DFT results

At the r2SCAN+rVV10 level, the band of the rock of CH3 bonded to O (4 modes per cell) at the reacting site after the step O-Hf(OMe)3* + H2S → O-Hf(OMe)2(SH)* + MeOH (earlier: Hf(OMe)4 monomer binds at O-H and loses OMe as MeOH) on SiO2(101) (α-cristobalite, 4.9 single silanols/nm²) (1.6 nm² cell) (remark: such values missed their lab check in r2SCAN+rVV10; the product may have lower forms) shows a harmonic wavenumber (intensity-weighted mean) of 1180 cm-1 and a harmonic wavenumber with D in place of H of 912 cm-1.